Computed values

Crystal; Symmetry; Theory; Remark; Average electron effective mass [m_e]
Zn3Sn5O8; P4mm; LDA; -; 0.74
trigonal Li6SnSi2F18; P3, No. 143; r2SCAN+D3(BJ); -; 1.57
Zn4Sn3GeN8; P1; PBEsol; -; 0.07
tetragonal ordered Mg0.2Cd0.4Hg0.4S; I-4m2, No. 119; LDA; -; 0.09
tetragonal ordered ZnSn0.5Ge0.5As2; I-4, No. 82; r2SCAN; -; 0.03
GaAlSe3; Cmc21; TASK; doubtful; 0.43
BeZnTeS; Cm; HSE06; -; 0.38
LaYCu2S2Te2; Pc; r2SCAN+SOC; -; 0.40